Computed values

r²SCAN+rVV10 run on Si(100)-(2×1) with the dangling bond of every dimer atom saturated by one H, V atom (in Cl2OV; bonded to O and 2 Cl, and to Si of the surface) of the adsorbed product of the step Si-H* + VOCl3 → Si-VOCl2* + HCl, coverage 0.85 per nm² (remark: the product may have lower forms) finished: V-O bond distance = 1.57 angstrom, V-Cl bond distance = 2.15 angstrom, V(adsorbate)-Si(surface) bond distance = 2.48 angstrom, perpendicular height above the outermost heavy atom of the adsorbate-free substrate = 2.1 angstrom